First-principles data

crystal	symmetry	case	method	result
Mo₂V₂S₇Se	Pm, no. 6	uniaxially strained by -1% along [001]	PBE+D3(BJ)	longest V–neighbour distance in the first coordination sphere 2.348 angstrom; mean transverse normal strain 0.053 %
VSnSe₄	P2/m, no. 10	uniaxially strained by +2.4% along [001]	PBE+D3(BJ)	longest V–neighbour distance in the first coordination sphere 2.519 angstrom; mean transverse normal strain -0.872 %
PbV₂O₆	C2/m, no. 12	(001)-plane biaxial strain: +0.5%	rev-vdW-DF2	longest V–neighbour distance in the first coordination sphere 1.694 angstrom; strain along the (001) plane normal -0.169 %
CrVS₄	P2/m, no. 10	(001)-plane biaxial strain: +1%	PBE+D3(BJ)	longest V–neighbour distance in the first coordination sphere 2.346 angstrom; strain along the (001) plane normal -0.953 %
VNbO4	Pmma	+1.5% uniaxial strain along [010]	GGA-PBE	longest V–neighbour distance in the first coordination sphere 2.058 angstrom; mean transverse normal strain -0.518 %
Nb2VN3	Cm	+1% uniaxial strain along [001]	GGA-PBE	longest V–neighbour distance in the first coordination sphere 2.213 angstrom; mean transverse normal strain -0.228 %
W₃VS₈	Pmm2, no. 25	uniaxially strained by -1.6% along [100]	PBE+D3(BJ)	longest V–neighbour distance in the first coordination sphere 2.366 angstrom; mean transverse normal strain 0.263 %
brannerite CdV₂O₆	-	(010)-plane biaxial strain: +1%	GGA-PBEsol	longest V–neighbour distance in the first coordination sphere 1.849 angstrom; strain along the (010) plane normal -0.621 %